compound; space group; case; method; interatomic separation r(Ce-O) for the 3 O atoms closest to Ce [Å]; Ce–O stretching force constant for the 3 nearest O neighbors [eV/Å²]; 4th shortest Ce–O interatomic distance [Å]; spring constant along the line from cerium to the 4th closest oxygen atom [eV/Å²]
wurtzite ZnO; P63mc; Ce on Zn's site, charge +2; r²SCAN; 2.13; 10.2; 2.19; 7.8